compound & symmetry & theory & DOS within ~0.2 eV of E$_{F}$ [states/eV per atom] \\
\hline
ordered AlSb$_{0.2}$As$_{0.8}$ & #71 & HSE06 hybrid DFT & 0.256 \\